Q: What does transition-state theory on rev-vdW-DF2//r2SCAN+rVV10 give for the reaction O-B(NMe2)2* + H2O → O-B(NMe2)(OH)* + HNMe2 (co-reactant's ligand exchange; following O-H* + B(NMe2)3 → O-B(NMe2)2* + HNMe2; the grafted B is bonded to one O of the surface) on low-cristobalite SiO₂(101) carrying 4.9 single (Q³) SiOH groups per 100 Å² (simulation cell of area 1.63 nm²) (remark: r2SCAN+rVV10 missed its lab check on barriers; a lower path may exist)?
A: The log10 of the rate constant of crossing the barrier in s⁻¹ (from the adsorbed state, 300 °C) is 5.6 and the log10 of the rate constant of crossing the barrier in s⁻¹ (from the adsorbed state, 400 °C) is 6.5.